CHF3 adsorbed on hydroxylated monoclinic HfO2(-111), with 2.3 terminal OH, 2.3 bridging OH and 2.3 H2O per nm², coverage 0.76 per nm², intact by HSE06-D3//r2SCAN+rVV10 (remark: not checked against measurements) -> adsorption energy (negative if bound) -0.47 eV
pyridine adsorbed on Si(100)-(2×1), with one H on each dimer atom, not dissociated, surface concentration 0.85E14 cm-2 by RPA@PBEsol//r2SCAN+rVV10 (remark: not checked against measurements) -> adsorption energy (negative if bound) -0.23 eV
H<sub>2</sub>S adsorbate on hydroxylated α-phase Al<sub>2</sub>O<sub>3</sub>(1-102) with surface densities of 4.1 nm⁻² terminal OH and 4.1 nm⁻² bridging OH, not dissociated, surface concentration 0.82E14 cm-2 by r2SCAN+rVV10 (remark: not checked against measurements; at best metastable, as a reacted form is lower in r2SCAN+rVV10) -> adsorption energy (negative if bound) -0.99 eV
AlMe3 adsorbed on α-quartz SiO2(0001) with 9.7 geminal silanols per nm², coverage 0.70 per nm², intact by rev-vdW-DF2//r2SCAN+rVV10 (remark: the same calculation in r2SCAN+rVV10 missed its lab check; counts from the monomer, though the vapour can be largely dimers) -> adsorption energy (negative if bound) -0.83 eV
atomic Cl adsorbed on Mo(110) precovered with 7.1 Cl per nm², 1.12 nm² cell by optB88-vdW//rev-vdW-DF2 (remark: the same calculation in rev-vdW-DF2 missed its lab check on clean surfaces; the layer rearranges into a higher form than its reference, and a lower one may exist) -> adsorption energy E<sub>ads</sub> (negative = bound) -3.44 eV, adsorption energy penalty vs. the clean surface (positive = weaker binding) 0.93 eV
adsorbed NO on Sc–Si-terminated ScSi(010) (lattice constants ordered c < a < b) by rev-vdW-DF2 (remark: this method missed its lab check) -> adsorption energy E<sub>ads</sub> (negative = bound) -3.46 eV, formation energy relative to NH<sub>3</sub>(g), H<sub>2</sub>O(g) and H<sub>2</sub>(g) 0.75 eV
CO<sub>2</sub>/Ru(0001), clean surface, not dissociated, surface concentration 0.99E14 cm-2 by vdW-DF2 (remark: the same calculation in r2SCAN+rVV10 missed its lab check) -> adsorption energy (negative if bound) 0.13 eV
AlH(CH3)2 adsorbed on Al-terminated θ-CuAl2(001) by optB88-vdW//rev-vdW-DF2 (remark: the same calculation in rev-vdW-DF2 missed its lab check) -> adsorption energy E<sub>ads</sub> (negative = bound) -1.57 eV, formation energy w.r.t. Al(s) + CH<sub>4</sub>(g) + H<sub>2</sub>(g) 0.04 eV
atomic N adsorbed on amorphous Si3N4 with 4.3 NH2 and 4.3 NH per nm², surface coverage 0.86 /nm² by ωB97M-V//r2SCAN+rVV10 (remark: not checked against measurements; one small patch, and a learned potential made the glass; the surface is metastable, as it has a lower form; a bond of the surface opens) -> adsorption energy (negative if bound) -2.94 eV, adsorption energy per half N<sub>2</sub> molecule consumed, free N<sub>2</sub> as reference 2.07 eV
SiH<sub>3</sub>(NiPr<sub>2</sub>) on mono-H-terminated Ge(100)-(2×1), both dimer atoms carrying one H each, not dissociated, surface concentration 0.78E14 cm-2 by r2SCAN+rVV10 in VASP (remark: not checked against measurements) -> adsorption energy (negative if bound) -0.49 eV
HCl adsorbed on Ir(111) precovered with 7.8 Cl per nm², 1.03 nm² cell by rev-vdW-DF2 (remark: this method missed its lab check on clean surfaces; the search may have missed a lower arrangement of the layer) -> adsorption energy E<sub>ads</sub> (negative = bound) -0.22 eV
atomic O adsorbed on a free monolayer of h-BN, coverage 0.74 per nm² by HSE06-D3//r2SCAN+rVV10 (remark: not checked against measurements) -> adsorption energy (negative if bound) -1.46 eV, adsorption energy per half O<sub>2</sub> molecule consumed, free O<sub>2</sub> as reference 1.25 eV
AlH2F adsorbed on Al-terminated Al3Ta(110) by r2SCAN+rVV10//rev-vdW-DF2 (remark: the same calculation in rev-vdW-DF2 missed its lab check) -> adsorption energy E<sub>ads</sub> (negative = bound) -2.33 eV, formation energy w.r.t. Al(s) + HF(g) + H<sub>2</sub>(g) -2.65 eV
SiMeCl3 adsorbed on bare RuAl(110), coverage 1.00 per nm², intact by rev-vdW-DF2 (remark: the same calculation in r2SCAN+rVV10 missed its lab check; at best metastable, as a reacted form is lower in r2SCAN+rVV10) -> adsorption energy (negative if bound) -0.81 eV
atomic Cl adsorbed on Si-terminated tetragonal MoSi2(112) precovered with 4.0 N(CH3)2 per nm², 1.24 nm² cell by rev-vdW-DF2 (remark: this method missed its lab check on clean surfaces) -> adsorption energy E<sub>ads</sub> (negative = bound) -3.60 eV, adsorption energy penalty vs. the clean surface (positive = weaker binding) 0.17 eV
acetic acid adsorbed on bare InP(110), coverage 0.68 per nm², intact by r2SCAN+rVV10 (remark: this method missed its lab check) -> adsorption energy (negative if bound) -1.14 eV
octafluorocyclobutane adsorbed on hydroxylated wurtzite ZnO(10-10), with 3.0 terminal OH, 3.0 bridging OH and 3.0 H2O per nm², not dissociated, surface concentration 0.75E14 cm-2 by r2SCAN+rVV10 (remark: not checked against measurements) -> adsorption energy (negative if bound) -0.56 eV
atomic I adsorbed on Si-terminated MnP-type RhSi(011) (axes b < a < c) by rev-vdW-DF2 (remark: this method missed its lab check) -> adsorption energy E<sub>ads</sub> (negative = bound) -2.57 eV, E<sub>form</sub> using HI gas and H<sub>2</sub> gas as references -1.44 eV
Hf(NEt2)4 adsorbed on TiN(111), with a full layer of NH in the places of the next N, not dissociated, surface concentration 0.68E14 cm-2 by vdW-DF2 (remark: not checked against measurements; an idealized termination) -> adsorption energy (negative if bound) -0.89 eV
atomic F adsorbed on bare tetragonal W2N(001), of the β-Mo2N type, coverage 0.68 per nm² by r2SCAN+rVV10 (remark: this method missed its lab check; the clean slab may have lower forms; the surface is metastable, as it has a lower form; a bond of the surface opens) -> adsorption energy (negative if bound) -5.49 eV, adsorption energy per half F<sub>2</sub> molecule consumed, free F<sub>2</sub> as reference -4.63 eV
SiHCl<sub>3</sub> adsorbed on the (10-12) facet of NbSi<sub>2</sub> with Si as the terminating layer by optB88-vdW//rev-vdW-DF2 (remark: the same calculation in rev-vdW-DF2 missed its lab check; some starts fell apart, so it may be short-lived) -> adsorption energy E<sub>ads</sub> (negative = bound) -0.50 eV, formation energy relative to HCl(g), SiH<sub>4</sub>(g) and H<sub>2</sub>(g) -3.00 eV
AlH3(NMe3) adsorbed on bare C54-TiSi2(001), not dissociated, surface concentration 0.64E14 cm-2 by r2SCAN+rVV10 (remark: not checked against measurements; the thin slab distorts; the surface is metastable, as it has a lower form) -> adsorption energy (negative if bound) -2.32 eV
Si3H8 adsorbed on Si-terminated ZrSi2(021) (axes c < a < b) by rev-vdW-DF2 (remark: this method missed its lab check; a pose with a barely broken bond is lower; some starts fell apart, so it may be short-lived) -> adsorption energy E<sub>ads</sub> (negative = bound) -0.81 eV, E<sub>form</sub> using SiH<sub>4</sub> gas and H<sub>2</sub> gas as references -0.65 eV
SiCl<sub>4</sub>/anatase TiO<sub>2</sub>(101) adsorption system with a bare substrate, not dissociated, surface concentration 0.86E14 cm-2 by ωB97M-V//r2SCAN+rVV10 (remark: not checked against measurements; at best metastable, as a reacted form is lower in r2SCAN+rVV10) -> adsorption energy (negative if bound) -0.71 eV
cyclo[CH2CH2CH2CH2CHCH] adsorbed on Pt(111) by rev-vdW-DF2 (remark: this method missed its lab check) -> adsorption energy E<sub>ads</sub> (negative = bound) -1.50 eV, E<sub>form</sub> using CH<sub>4</sub> gas and H<sub>2</sub> gas as references 3.73 eV
MoF<sub>6</sub>/Rh(111), clean surface, not dissociated, surface concentration 1.01E14 cm-2 by vdW-DF2 (remark: the same calculation in r2SCAN+rVV10 missed its lab check) -> adsorption energy (negative if bound) -0.55 eV
HfCl<sub>4</sub> adsorbed on bare rutile-phase GeO<sub>2</sub>(110), not dissociated, surface concentration 0.93E14 cm-2 by ωB97M-V//r2SCAN+rVV10 (remark: not checked against measurements; depends on the slab's thickness) -> adsorption energy (negative if bound) -2.50 eV